Simulation summary

With PBEsol on HSE06 geometries, we obtain for Mg_{In} in bixbyite In2O3 (Ia-3) (charge 0, spin 1/2, on the In site with 6 O at a mean 2.19 Å, about C2 symmetry, nucleus: In with 6 O at 2.12 to 2.24 Å, 4.99 Å from the atom with the most spin, mean of 2 alike) (remark: a lower, rearranged state exists) a quadrupolar coupling constant CQ of ¹¹⁵In of -120 MHz and a Voronoi spin population of the atom of 0.000 electrons.